DFT results

r2SCAN meta-GGA predicts that the GaAl₂AsSb₂ (100) surface [I4̄m2, tetragonal] (slab thickness = 6.4 Å) has a γ_surf of 0.69 J/m². DFT-LDA gives the Sc₃PTe (010) surface [P2₁/m, monoclinic] (slab thickness = 5.8 Å) a density of electronic states g(E) within roughly 0.2 eV on either side of the Fermi level of 1.187 states/eV per atom. CHGNet 0.3.0 (machine-learned potential) predicts that MoFe₄ [P1̄, triclinic] has a cell volume per atom of 12.1 A^3/atom. DFT (PBEsol) predicts that substitutional boron on the carbon site (next to 2 Cr, 1 Hf and 3 Ti) in HfTi₂CrC₄ [P1̄, triclinic] (substitution level 1/16) has a density of electronic states g(E) within roughly 0.4 eV on either side of the Fermi level of 0.403 states/eV per atom, a spin polarization near E_F of 21.71 %, a net spin magnetic moment per cell of 3.18 μ_B and a largest local magnetic moment (spin contribution) of 0.970 μ_B. HSE03 predicts that the (100) surface of TiNiGe2 [P4/nmm] (3.7 Å film) has a density of electronic states g(E) within roughly 0.2 eV on either side of the Fermi level of 0.757 states/eV per atom. DFT-LDA gives AlHfNbO₆ [P4₂nm, tetragonal] a directionally averaged hole effective mass (harmonic mean) of 1.917 m_0. r2SCAN meta-GGA predicts that the (010) surface of Al2Cu [P21/m] (8.4 Å film) has a γ_surf of 1.07 J/m². TM gives the Ru₃Ga₂Al (010) surface [Cmmm, orthorhombic] (slab thickness = 6.3 Å) a density of electronic states g(E) within roughly 0.2 eV on either side of the Fermi level of 0.996 states/eV per atom. SevenNet-l3i5+D3(BJ) (machine-learned potential) gives the neutral gallium self-interstitial in Ga₂Al₂P₃As [Pm, monoclinic] (supercell size: 32 atoms, reference: pure elements) a formation enthalpy of 2.33 eV. HISS+SOC predicts that TaN [I4₁md, tetragonal] has a calculated band gap of 0.95 eV. In experiments on TaN (ε, hexagonal B35), the band gap is 0 eV (a metal, no gap). r²SCAN+rVV10 gives Sc₂CS [P6₃/mmc, hexagonal] a cell volume per atom of 15.2 A^3/atom. r2SCAN meta-GGA predicts that a neutral germanium vacancy (9-fold site) in Y₂Ge₃ [Immm, orthorhombic] (25-atom host supercell, Y-rich regime) (remark: doubtful: it includes the strain energy of another functional's geometry) has a formation enthalpy of -0.25 eV. DFT (PBEsol) predicts that a neutral gallium vacancy in a sheet of RhGaSe₃ (20 atoms/cell) has an E_vac − E_F of 5.31 eV. r²SCAN+SOC predicts that Si substituting for Ga (next to 2 Ga, 6 Zn and 4 Zr) in Zr2Zn3Ga3 [Pmmm] (1 in 12) has a density of electronic states g(E) within roughly 0.4 eV on either side of the Fermi level of 0.247 states/eV per atom. HSE12s gives neutral antisite scandium on the cobalt sublattice in Sc₅Co₂Ag [Fmmm, orthorhombic] (32 atoms/cell) a density of electronic states g(E) within roughly 0.4 eV on either side of the Fermi level of 0.826 states/eV per atom. r²SCAN+SOC gives the ordered Ba₁.₅Ca₀.₅Mg (101) surface [P4/mmm, tetragonal] (slab thickness = 8.2 Å) a γ_surf of 0.46 J/m². PET-OMat-S (machine-learned potential) gives La2RuCo3 [P63/mmc] a minimum optical phonon frequency ω_min at the Γ point (imaginary modes negative) of 37.47 cm-1. r²SCAN+rVV10 gives an atomically thin sheet of FeCoTe₄ [P2/m, monoclinic] (1 monolayer) a density of electronic states g(E) within roughly 0.2 eV on either side of the Fermi level of 0.443 states/eV per atom and a largest local magnetic moment (spin contribution) of 2.366 μ_B. SevenNet-l3i5 (machine-learned potential) predicts that the V₈N (100) surface [P4₂/mnm, tetragonal] (slab thickness = 17.2 Å) has a γ_surf of 2.51 J/m². HSE12s gives the Sc₅PtIn₄ (101) surface [P4/mmm, tetragonal] (slab thickness = 9.6 Å) (remark: doubtful: it includes the strain energy of another functional's geometry) a γ_surf of 1.30 J/m². HSE06 hybrid DFT predicts that a neutral lithium interstitial in LaOH [F4̄3m, cubic] (24 atoms/cell) (remark: doubtful) has a net spin magnetic moment per cell of 1 μ_B. DFT (PBEsol) gives the Zr₂GaC (112̄0) surface [R3̄m, rhombohedral] (slab thickness = 9.9 Å) a density of electronic states g(E) within roughly 0.2 eV on either side of the Fermi level of 0.650 states/eV per atom. DFT (PBEsol) gives a neutral Al vacancy in In7Al [Fm-3m] (32-atom cell, Al-rich) (remark: doubtful) a formation enthalpy of -0.29 eV. HSE06+D3 gives a sheet of RhPCl2 [P3m1] (3 layers) a calculated band gap of 1.66 eV.